{"formula": "HgPuI3", "sg": "P-1", "xc": "r2SCAN+rVV10", "electrons per atom (filled shells, Hg 5d)": 10, "band centre from the valence band top (filled shells, Hg 5d) [eV]": -4.60, "electrons per atom (filled shells, Pu 6d)": 2.0, "electrons per atom (filled shells, Pu 5f)": 5.3, "band centre from the valence band top (filled shells, Pu 5f) [eV]": -0.81, "electrons per atom (filled shells, I 5p)": 5.2}
{"formula": "AuC3NH5Cl", "sg": "P21/m", "xc": "r2SCAN+rVV10", "electron mass (along b) [m_e]": 1.2, "electron mass (at 2° from a) [m_e]": 5.6}
{"formula": "ScFeRh4Ga2", "sg": "P4/mmm", "xc": "r²SCAN", "shear modulus [GPa]": 90.5, "Young's modulus [GPa]": 236, "Poisson ratio": 0.30, "density [g/cm³]": 9.62, "hydrostatic bulk modulus [GPa]": 198, "universal anisotropy index": 0.11}
{"formula": "C8H8BrNO4S", "sg": "P-1", "xc": "r2SCAN with spin–orbit coupling", "valence spin splitting [meV]": 0.00, "valence spin splitting coefficient α [eV Å]": 0.00, "conduction spin splitting [meV]": 0.00, "conduction spin splitting coefficient α [eV Å]": 0.00}
{"formula": "Ti2PdAs2", "sg": "P63/mmc", "xc": "r²SCAN", "mean Bader basin volume (Ti) [Å³]": 11.2, "mean Bader basin volume (Pd) [Å³]": 17.2, "mean Bader basin volume (As) [Å³]": 22.3}
{"formula": "Cs3Na2Sb4", "sg": "C2/m", "xc": "r2SCAN+rVV10", "formation energy [eV/atom]": -0.58}
{"formula": "Ta2PdS6", "sg": "C2/m", "xc": "r2SCAN+rVV10", "field gradient Vzz (Ta) [×10²¹ V/m²]": -15.9, "field gradient's asymmetry (Ta)": 0.56, "quadrupole coupling size (Ta) [MHz]": 1221, "highest NQR line (Ta) [MHz]": 253}
{"formula": "SrIrF6", "sg": "Fm-3m", "xc": "HSE", "sizes of the largest moments within atomic spheres (Ir) [μB]": 0.54}